{"formula": "MoWO6", "sg": "P1", "xc": "CAM-B3LYP", "remark": "doubtful: it includes the strain energy of another functional's geometry", "enthalpy of mixing ΔH_mix from the Cc end members MoO3 and WO3 [meV per atom]": 9.043}